Simulation summary

When Na2Ge3P3 (C2/m) is calculated with r2SCAN, the rms displacement along one axis at 298 K (Na) is 0.174 Å, the rms displacement along one axis at 298 K (Ge) is 0.105 Å and the rms displacement along one axis at 298 K (P) is 0.106 Å. When YAg2ScO4 (P-3m1) is calculated with r2SCAN, the rms displacement along one axis at 298 K (Ag) is 0.128 Å, the rms displacement along one axis at 298 K (Y) is 0.092 Å, the rms displacement along one axis at 298 K (Sc) is 0.080 Å and the rms displacement along one axis at 298 K (O) is 0.087 Å.